{"formula": "SrNi2As2", "sg": "I4/mmm", "case": "+1.5% biaxial strain in the (100) plane", "xc": "MACE-MPA-0 (machine-learned potential)", "remark": "without LO-TO splitting", "highest phonon wavenumber at q = 0 (without LO–TO splitting) [cm^-1]": 190}
{"formula": "TiV5", "sg": "No. 12", "xc": "r2SCAN+rVV10", "DOS within ~0.2 eV of EF [states/eV per atom]": 1.633}
{"formula": "Na2MoBr6", "sg": "R-3", "xc": "TM", "DOS within ~0.2 eV of EF [states/eV per atom]": 0.561, "spin polarisation near the Fermi level [%]": 100, "maximum local spin moment [μB]": 1.733}
{"formula": "MgIn2Se4", "sg": "No. 121", "case": "+1.6% equibiaxial strain in (110), other strain components zero", "xc": "DFT-HSE06", "remark": "without LO-TO splitting", "highest phonon wavenumber at q = 0 (without LO–TO splitting) [cm^-1]": 269}
{"formula": "Pd3Au", "sg": "No. 139", "case": "-2.25% equibiaxial strain in (100), other strain components zero", "xc": "r2SCAN+D3(BJ)", "DOS within ~0.2 eV of EF [states/eV per atom]": 1.384, "⟨vF⟩ [10⁵ m/s]": 2.661, "E_strain [meV per atom]": 20.29, "avg. in-plane stress (+ = tension) [GPa]": -10.07}
{"formula": "Mg5ZnO6", "sg": "P-6m2", "case": "+2% biaxial strain in the (11-20) plane", "xc": "DFT-PBEsol", "volume [Å3/atom]": 11.3}
{"formula": "B2 PdAl", "sg": "Pm-3m", "case": "+3.38% shear strain between [110] and [001]", "xc": "DFT-PBEsol", "lowest ω_opt(Γ) (< 0 if imaginary) [cm^-1]": 215.9}
{"formula": "BeCd3Te4", "sg": "No. 38", "xc": "DFT-PBEsol", "calculated Eg^dir [eV]": 0.990}
{"formula": "MgSnZn2Te4", "sg": "No. 82", "xc": "DFT-r2SCAN", "hole conductivity effective mass (directional harmonic mean) [m0]": 0.611}
{"formula": "CaBiN", "sg": "No. 59", "xc": "DFT-r2SCAN", "DOS within ~0.2 eV of EF [states/eV per atom]": 0.129}
{"formula": "Cs2TaOI4Br", "sg": "No. 107", "xc": "SevenNet-l3i5 (machine-learned potential)", "volume [Å3/atom]": 44.0}
{"formula": "Cd2OS", "sg": "No. 156", "case": "pressurized to 1.5 GPa", "xc": "DFT-PBEsol", "remark": "without LO-TO splitting", "highest phonon wavenumber at q = 0 (without LO–TO splitting) [cm^-1]": 421}
{"formula": "Heusler VCo2Al", "xc": "r2SCAN+rVV10", "magnetic moment per atom [μB per atom]": 0.50, "expt.": "saturation moment per atom 0.412 μB (L2_1/B2, partial B2 disorder)"}
{"formula": "ordered GaP0.6As0.4", "sg": "No. 44", "xc": "DFT-r2SCAN", "volume [Å3/atom]": 21.2}
{"formula": "V2Sn", "sg": "No. 139", "case": "pressurized to 6 GPa", "xc": "r2SCAN-L", "calculated band gap Eg [eV]": 0.00}
{"formula": "CuPdSn8", "sg": "No. 21", "xc": "DFT-r2SCAN", "heat of formation [eV per atom]": -0.01}